Q: What does r2SCAN give for the Mo-site vacancy at the Mo/Si-terminated (110) facet of MoSi$_{2}$ (C11b) (without surface reconstruction) (remark: not checked against measurements; a lower path may exist; uses lower magnetic states in which it wasn't relaxed; this ideal face wouldn't be stable in equilibrium)?
A: The Vineyard attempt frequency (across [-110]) is 23 THz and the magnitude of the saddle's imaginary frequency (across [-110]) is 2.9 THz.